Computed values

Crystal  Space group  System  Theory  Remark  Result
TlSiS₃  P3̄1m, trigonal  -  PET-OMat-S+D3(BJ) (machine-learned potential)  without LO-TO splitting  highest optical phonon frequency at Γ 542 1/cm
Mg3Ge2ZnO6  Pm  on the lattice of Mg3Sn2ZnO6  r2SCAN+rVV10  -  lowest zone-center optical phonon frequency (negative if imaginary) -240.5 1/cm